Calculated properties

cubic Laves phase Pt2La, (110) surface, half a plane of Pt termination above LaPt / r2SCAN / surface energy σ: 1.34 J/m^2
NdI3O9 (space group P21/c, No. 14), Zr replacing Nd (ZrNd) / HSE06 (remark: 4f levels left out) / transition level (+1/-1) above E_v: 3.20 eV / transition level (+1/-1) below E_c: 1.71 eV
SnZnSbAs (space group Cc, No. 9), Al replacing Sn (AlSn) / r2SCAN+rVV10 with HSE06 band edges / acceptor level (0/-1) above E_v: 0.01 eV / acceptor level (0/-1) below E_c: 0.50 eV
Rb2CsSiF7 (space group P4/mbm, No. 127), (100) surface, Rb termination above F / r2SCAN / surface energy σ: 0.22 J/m^2
AlMgLa3S7 (space group P63, No. 173), Zr replacing La (ZrLa) / r2SCAN with HSE06 band edges / no. of unpaired e⁻ (charge +1): 0.00 / no. of unpaired e⁻ (charge 0): 1 / no. of unpaired e⁻ (charge -1): 2
ScCoSm$_2$O$_6$ (space group P2$_1$/c, monoclinic), Sm-on-Sc antisite defect, optimal growth conditions for forming the defect / r2SCAN with HSE06 band edges (remark: further charges may be stable) / formation energy at the VBM for charge state 0: 1.86 eV
BiLaBa2O6 (space group C2/m, No. 12), (100) surface, O termination above 2 Ba, from the bulk band edges / r2SCAN / valence band maximum below the vacuum level: 4.48 eV
GeS1−xSex (x = 0.896) (space group Pnma, No. 62), random solid solution / HSE06 / computed bandgap energy: 1.40 eV
Pt2Nd (space group Fd-3m, No. 227), (111) surface, Nd termination above 3 Pt / r2SCAN / E_vac − E_F: 2.39 eV
CuAg2F4 (space group Cmmm, No. 65), (111) surface, half a plane of Ag termination above F / r2SCAN / local moment on the copper atoms nearest the surface: 0.74 μB
HfSiO4 (space group I41/amd, No. 141), N replacing O paired with Ti replacing Hf (NO–TiHf) / PBE0 (remark: N_O–Ti_Hf(+5) may not be converged; the host may rearrange around N_O–Ti_Hf(+5); N_O(+5) may not be converged; the host may rearrange around N_O(+5)) / pair binding energy for (N(O)–Ti(Hf))⁺⁵ from N(O)⁺⁵ + Ti(Hf)⁰ (positive = bound): 0.31 eV
Y3Co2Ge3 (space group Cmcm), neutral Co vacancy, Co-rich / r2SCAN / formation energy: 0.95 eV
RbHg2 (space group Imma), (101) surface, ending in Rb over 2 Hg / r2SCAN / E_vac − E_F: 1.86 eV
ordered CuIn0.5Al0.5Se1.5S0.5 (space group P1, No. 1), (01-1) surface, Cu termination above S, from the bulk band edges / HSE06 / electron affinity: 4.37 eV
chalcopyrite In0.5Ga0.5Sb, (101) surface, half a plane of Sb termination above Ga, from the bulk band edges / r2SCAN+rVV10 / electron affinity: 4.33 eV
Al14Ca11O32 (space group C2, No. 5), Sm replacing Ca (SmCa), site 4c at 0.13 0.36 0.39 / r2SCAN with HSE06 band edges (remark: 4f levels left out) / donor level (+1/0) above E_v: 4.89 eV / donor level (+1/0) below E_c: 0.00 eV